Computed values

O_Se + V_Se (same atomic plane) in a free-standing 2H-MoSe2 ML by r2SCAN+rVV10 (remark: not checked against measurements) → zero-charge defect formation energy, reservoirs O2 gas and elemental solid Se 1.28 eV
amorphous mixed oxide of indium, gallium and zinc in the atomic proportions 5:1:3, O atom (neighbours Ga at 1.86 Å (which has 4 O), In at 2.10 Å (5 O), In at 2.27 Å (6 O); 2.73 Å from the defect) at an O vacancy (charge +2; the missing O was bonded to 1 In, 1 Ga and 2 Zn; nearest metals Zn at 2.0 Å, Zn at 2.3 Å, In at 2.6 Å, Ga at 2.9 Å and Ga at 3.2 Å) by r2SCAN ΔSCF (remark: not checked against measurements; a learned potential made the glass; includes a lasting rearrangement of the glass; without the cell's charged background, about 0.2 eV higher per unit of positive charge) → O 1s binding energy relative to the average for oxygen in the defect-free film -0.16 eV
O vacancy occupied by two H in amorphous Ga-Zn oxide with Ga:Zn = 1:2, mean over sites by r2SCAN + transition-state theory (remark: a learned potential made the glass; not checked against measurements) → log10 of the lowest-barrier reaction rate (per second) from two H on metals to H2 at 100 °C in charge state 0 -5.0, log10 of the lowest-barrier reaction rate (per second) from two H on metals to H2 at 250 °C in charge state 0 0.2, log10 of the lowest-barrier reaction rate (per second) from two H on metals to H2 at 400 °C in charge state 0 3.1
amorphous Ga-Zn oxide (Ga:Zn = 2:1), O atom (neighbours Ga at 1.81 Å (which has 4 O), Zn at 1.91 Å (4 O), Zn at 1.96 Å (5 O); 5.08 Å from the defect) at interstitial H (charge 0; as H on metal; nearest metals Zn at 1.7 Å, Zn at 1.8 Å, Zn at 2.1 Å, Ga at 3.3 Å and Ga at 3.5 Å) by r2SCAN (remark: a learned potential made the glass; this form is never the stable one in HSE06) → s contribution to the local spin moment in the PAW sphere 0.003 electrons, p spin population ρ_p inside the atom's PAW sphere 0.069 electrons
amorphous mixed oxide of indium, gallium and zinc in the atomic proportions 2:1:2, O atom (neighbours Ga at 1.81 Å (which has 4 O), In at 2.11 Å (5 O), In at 2.16 Å (5 O); 2.63 Å from the defect) at interstitial H (charge -1; as H on metal; nearest metals In at 1.8 Å, In at 2.0 Å, In at 3.0 Å, Ga at 3.0 Å and Zn at 3.2 Å) by r2SCAN (remark: not checked against measurements; a learned potential made the glass; usually not the lowest form at this charge; without the cell's charged background, about 0.2 eV higher per unit of positive charge; with the core hole its sign may differ) → initial-state O 1s core-level binding energy shift relative to the O average in the defect-free film -0.20 eV, O 1s binding energy shift in the initial-state approximation, relative to the same atom without the defect -0.70 eV
SiGe (F-43m) with 6.25% of the Ge atoms replaced by Tl (1.5×10²¹ cm⁻³), ordered alloy, periodic array of neutral dopants, at the undoped r2SCAN lattice, no spin-orbit coupling by r2SCAN (remark: the same calculation in HSE06 missed its lab check) → computed doping-induced band gap change between the host-like band edges -0.194 eV
fluorinated wurtzite ZnO(10-10), with 11.9 F per nm², Cl atom (in Cl3Hf; bonded to Hf, and to 2 Zn of the surface) of reacted HfCl4 (split into Cl3Hf (on F, O and Zn) and Cl (on Zn)), coverage 0.75 per nm² by r2SCAN ΔSCF on r2SCAN+rVV10 geometries (remark: its lab check passed, but had no case like this; the surface is metastable, as it has a lower form; other products may be lower) → Cl 2p3/2 XPS binding energy referred to the vacuum level of the surface before adsorption and calibrated to a single measured peak 206.02 eV
monoclinic P21/c ZrO2 co-doped with Sc (12.5%) and Ta (12.5%) on the cation sublattice, stress-free, one quasi-random Zr24Sc4Ta4O64 cell by r2SCAN+rVV10 → CN_eff(Sc) 6.4, average length of bonds to Sc 2.143 Å, CN_eff(Zr) 6.7, average length of bonds to Zr 2.137 Å, CN_eff(Ta) 6.6, average length of bonds to Ta 2.042 Å